DFT results

Q: What does DFT (PBEsol) give for rock-salt LuBi (Fm-3m) (r2SCAN structure) (remark: without dispersion, so weakly bound layers or chains may lie too far apart)?
A: The ρ₀λ figure of merit in the constant-mean-free-path approximation is 52.0 ×10⁻¹⁶ Ω m².

Q: What does TASK give for LaOs2Si2 (I4/mmm) (remark: not checked against measurements)?
A: The ρλ along the a axis at constant λ is 22.0 ×10⁻¹⁶ Ω m², the ρλ along the c axis at constant λ is 10.4 ×10⁻¹⁶ Ω m² and the direction-averaged ρ₀λ product (constant mean free path approximation) is 16.0 ×10⁻¹⁶ Ω m².

Q: What does hybrid DFT (HSE06) give for Heusler Cu₂HfAl (Fm3̄m) (remark: not checked against measurements)?
A: The ρ₀λ figure of merit in the constant-mean-free-path approximation is 11.9 ×10⁻¹⁶ Ω m².

Task: estimate the DFT (PBEsol) result for Rb₅Cd₂Tl₁₁ (Amm2) (DFT-r2SCAN optimised structure, a0 < c0 < b0).
Answer: ρλ along the a axis at constant λ 23.1 ×10⁻¹⁶ Ω m², ρ₀λ product along b (constant mean free path approximation) 189 ×10⁻¹⁶ Ω m², ρλ along the c axis at constant λ 336 ×10⁻¹⁶ Ω m² and resistivity scaling figure of merit ρλ (constant-λ approximation, from orientation-averaged σ) 58.2 ×10⁻¹⁶ Ω m²

Q: What does DFT (r2SCAN) give for Ba₂BiSb₂ (Immm) (r2SCAN-relaxed structure, a < b < c) (remark: without dispersion, so weakly bound layers or chains may lie too far apart)?
A: The ρλ along the a axis at constant λ is 35.9 ×10⁻¹⁶ Ω m², the ρ₀λ product along b (constant mean free path approximation) is 12.9 ×10⁻¹⁶ Ω m², the ρλ along the c axis at constant λ is 258 ×10⁻¹⁶ Ω m² and the resistivity scaling figure of merit ρλ (constant-λ approximation, from orientation-averaged σ) is 27.5 ×10⁻¹⁶ Ω m².

Task: estimate the r²SCAN + spin-orbit coupling result for Ni₅Al₃ (Cmmm) (with b the longer of the a and b axes) (remark: not checked against measurements).
Answer: ρλ along the a axis at constant λ 10.7 ×10⁻¹⁶ Ω m², ρ₀λ product along b (constant mean free path approximation) 18.4 ×10⁻¹⁶ Ω m², ρλ along the c axis at constant λ 11.0 ×10⁻¹⁶ Ω m² and direction-averaged ρ₀λ product (constant mean free path approximation) 12.6 ×10⁻¹⁶ Ω m²

Task: estimate the LAK result for rocksalt ScBi (crystal structure from r2SCAN) (remark: without dispersion, so weakly bound layers or chains may lie too far apart).
Answer: ρ₀λ figure of merit in the constant-mean-free-path approximation 48.8 ×10⁻¹⁶ Ω m²

Q: What does r²SCAN + spin-orbit coupling give for Zr₃Te (I4̄) (crystal structure from r2SCAN)?
A: The ρλ along the a axis at constant λ is 39.7 ×10⁻¹⁶ Ω m², the ρλ along the c axis at constant λ is 51.8 ×10⁻¹⁶ Ω m² and the resistivity scaling figure of merit ρλ (constant-λ approximation, from orientation-averaged σ) is 43.0 ×10⁻¹⁶ Ω m².

Q: What does LAK give for Zr3Al (Pm-3m) (remark: not checked against measurements)?
A: The ρ₀λ figure of merit in the constant-mean-free-path approximation is 14.4 ×10⁻¹⁶ Ω m².

Q: What does DFT (r2SCAN) give for Heusler LuAu₂In (crystal structure from r2SCAN)?
A: The ρ₀λ figure of merit in the constant-mean-free-path approximation is 10.9 ×10⁻¹⁶ Ω m².

Q: What does hybrid DFT (HSE06) give for Au₃Cd (Pm3̄m) (crystal structure from r2SCAN)?
A: The ρ₀λ figure of merit in the constant-mean-free-path approximation is 8.88 ×10⁻¹⁶ Ω m².

Task: estimate the hybrid DFT (HSE06) result for LiRh₂Si₂ (P4/mbm) (crystal structure from r2SCAN).
Answer: ρλ along the a axis at constant λ 20.3 ×10⁻¹⁶ Ω m², ρλ along the c axis at constant λ 17.2 ×10⁻¹⁶ Ω m² and resistivity scaling figure of merit ρλ (constant-λ approximation, from orientation-averaged σ) 19.2 ×10⁻¹⁶ Ω m²

Task: estimate the DFT (PBEsol) result for Ba₂N (R3̄m) (crystal structure from r2SCAN) (remark: without dispersion, so weakly bound layers or chains may lie too far apart).
Answer: ρλ along the a axis at constant λ 24.5 ×10⁻¹⁶ Ω m², ρλ along the c axis at constant λ 119 ×10⁻¹⁶ Ω m² and resistivity scaling figure of merit ρλ (constant-λ approximation, from orientation-averaged σ) 33.4 ×10⁻¹⁶ Ω m²

Q: What does LAK give for LiSrGe₂ (Pnma) (relaxed using the r2SCAN functional, b the shortest axis and c the longest)?
A: The ρλ along the a axis at constant λ is 26.1 ×10⁻¹⁶ Ω m², the ρ₀λ product along b (constant mean free path approximation) is 21.6 ×10⁻¹⁶ Ω m², the ρλ along the c axis at constant λ is 120 ×10⁻¹⁶ Ω m² and the resistivity scaling figure of merit ρλ (constant-λ approximation, from orientation-averaged σ) is 32.3 ×10⁻¹⁶ Ω m².

Q: What does DFT (r2SCAN) give for SrPt₃Al₂ (P6/mmm) (crystal structure from r2SCAN)?
A: The ρλ along the a axis at constant λ is 34.7 ×10⁻¹⁶ Ω m², the ρλ along the c axis at constant λ is 7.31 ×10⁻¹⁶ Ω m² and the resistivity scaling figure of merit ρλ (constant-λ approximation, from orientation-averaged σ) is 15.4 ×10⁻¹⁶ Ω m².

Task: estimate the DFT (PBEsol) result for tetragonal V₅Si₃ (crystal structure from r2SCAN).
Answer: ρλ along the a axis at constant λ 23.3 ×10⁻¹⁶ Ω m², ρλ along the c axis at constant λ 26.5 ×10⁻¹⁶ Ω m² and resistivity scaling figure of merit ρλ (constant-λ approximation, from orientation-averaged σ) 24.3 ×10⁻¹⁶ Ω m²